DD-PBE0 on HSE06 geometries gives a Ga vacancy (V_Ga) in wurtzite GaN (charge 0, spin 3/2, about C3v symmetry, nucleus: Ga with 4 N at 1.92 to 1.95 Å, 1.92 Å from the atom with the most spin, mean of 3 alike) a nuclear quadrupole coupling constant (NQCC) of gallium-69 of -7.05 MHz and a site spin magnetisation (Voronoi-cell integration) of -0.002 electrons.